Q: What does r²SCAN+rVV10 give for Si_1 on monolayer WSe2?
A: The nearest-neighbor Se distance at the saddle point of the minimum-barrier hop is 2.47 Å, the height above the topmost atom of the clean surface at the saddle point of the lowest-barrier hop is 1.90 Å, the q_Bader at the saddle point of the easiest hop is 0.44 e and the absolute Hirshfeld spin moment of the adatom at the saddle point of the easiest hop is 0.20 μ_B.